MnCo2Ir in P4/mmm / r²SCAN / V/N 12.4 Å³/atom
CrThS3 in Pnma / r²SCAN / total magnetic moment per atom 0.00 μB per atom
Fe8BeCu3O16 in C2 / r2SCAN+U / calculated band gap 0.81 eV
Co2Si(112) slab in I4/mcm / r²SCAN / surface formation energy 1.96 J/m2
Ag3Ge5P6 in I-43m / r²SCAN / modulus of elasticity in shear 41 GPa / E-modulus 103 GPa
HgAg5Ti in P4/nmm / r²SCAN / formation energy per atom -0.03 eV per atom
FeSi3P5 in P1 / r2SCAN+rVV10 / calculated band gap 0.30 eV
CuPbO2 in P-3m1 / r2SCAN+U+rVV10 / bulk elastic modulus 32 GPa
CoAgCaF6 in Cc / r2SCAN+U / V/N 12.9 Å³/atom
MnTi11O4 in P63/mmc, double counting: fixed, bands: r2scan, kelvin: 600 / r2SCAN+DMFT at 600 K with a fixed double counting / smaller of the magnetic-ion shares of the valence and conduction band edge states in DMFT, taken as 0 when no gap exists or a wide band sets it 0.00 %
Ga3CuO5 in P21/m / r²SCAN / V/N 10.6 Å³/atom
YScFe2Si2 in P4/nmm / r²SCAN / modulus of elasticity in shear 52 GPa / E-modulus 131 GPa
Ga2Mg2PN5 in Cc / r2SCAN+rVV10 / formation energy per atom -0.98 eV per atom
InVTe3 in R-3m / HSE06+D3 / calculated Eg (direct) 0.90 eV / density ρ 6.04 g/cm3
Al2InBeSiN5 in Cc / HSE06 / calculated band gap 4.53 eV
rhombohedral BiFeO3 in R3c / r2SCAN+U / modulus of elasticity in shear 45 GPa / E-modulus 118 GPa
MgPO4 in P-1, nonmagnetic calculation / r2SCAN+U / formation energy per atom -2.53 eV per atom
GaLaBa2S5 in Pnma / r²SCAN / V/N 26.2 Å³/atom
Ni2TeS in Pmmn / r2SCAN+rVV10 / maximum on-site magnetic moment 1.02 Bohr magnetons / magnetization 0.00 T / magnitude of the spin polarization at the Fermi level 0.00 %
YErSeO6 in P212121 / r2SCAN+rVV10 (remark: 4f levels left out) / calculated band gap 3.45 eV
BiGeS4 in P-1 / r2SCAN+rVV10 / density ρ 4.52 g/cm3 / energy above the lowest-energy combination of other phases 42 meV atom⁻¹ / cohesive energy 3.50 eV per atom
FeGeVO5 in C2/c / a test of r2SCAN+U's magnetic order (no splitting calculated) (remark: not an altermagnet) / average altermagnetic spin splitting (HSE06) 0.000 eV
Zr3BaO4N2 in Cm / r²SCAN / formation energy per atom -2.83 eV per atom
H6B8O15 in Aem2 / r2SCAN+rVV10 / density ρ 2.78 g/cm3 / energy above the lowest-energy combination of other phases 29 meV atom⁻¹ / cohesive energy 5.80 eV per atom
NbPd3Te3 in Pnma / r2SCAN+rVV10 / formation energy per atom -0.40 eV per atom
InCr2Nb3 in P63/mmc / r²SCAN / formation energy per atom 0.11 eV per atom
TiCrPt2O6 in Pm / r2SCAN+U / V/N 10.8 Å³/atom
Be2MgH6 in P21 / r²SCAN / bulk elastic modulus 28 GPa
TlCd5O7H6F5 in P1 / HSE06 / calculated band gap 2.86 eV
NiCu3O6 in C2/m / r2SCAN+U / calculated band gap 0.53 eV
V2BaO2F8 in P622 / a learned potential, harmonic, on a structure that the potential relaxed and DFT didn't / frequency of the softest zone-centre optic mode with a machine-learning interatomic potential (negative when imaginary) -47 cm-1 / maximum phonon frequency at Γ from a machine-learned interatomic potential (no NAC) 1094 cm-1 / lowest cell-doubling zone-boundary phonon frequency (MLIP, imaginary modes shown as negative) -48 cm-1 / MLIP minimum phonon frequency ω_min (negative if imaginary, otherwise 0) -48 cm-1 / highest phonon frequency from a machine-learned interatomic potential 1094 cm-1
VScCoS4 in Imma / r2SCAN+rVV10 / total magnetic moment per atom 0.14 μB per atom